Ir1 Mo1 Ti8 [P4/n, No. 85] by DFT (r2SCAN) -> magnetic moment 0.00 μB/atom
Ca1 Cr1 O5 Si1 [C2/c, No. 15] by r²SCAN+U -> volume 11.0 Å³/atom